DFT results

With HSE, we obtain for Ga on Al's site in α-Al2O3 (space group R-3c) (charge -1, spin 1/2, about C3 symmetry, nucleus: Al with 6 O at 1.81 to 1.99 Å, 3.67 Å from the atom with the most spin, mean of 3 alike) (remark: this charge is never the stable one; the isotropic part lacks core polarization) a smallest-magnitude principal value of the ²⁷Al hyperfine tensor of 8.48 MHz, an aluminum-27 A-tensor principal value ranked second by magnitude of 8.92 MHz and a largest-magnitude principal value of the ²⁷Al hyperfine tensor of 9.89 MHz. With HSE, we obtain for an oxygen-on-nitrogen substitution neighboring a vacancy on the nitrogen sublattice (O<sub>N</sub>–V<sub>N</sub>) in wurtzite AlN (space group #186) (charge +1, spin 1/2, about Cs symmetry, nucleus: Al with 3 N at 1.85 to 1.86 Å and 1 O at 1.90 Å, 3.19 Å from the atom with the most spin) (remark: the isotropic part lacks core polarization) a smallest-magnitude principal value of the ²⁷Al hyperfine tensor of 10.1 MHz, an aluminum-27 A-tensor principal value ranked second by magnitude of 10.3 MHz and a largest-magnitude principal value of the ²⁷Al hyperfine tensor of 14.2 MHz.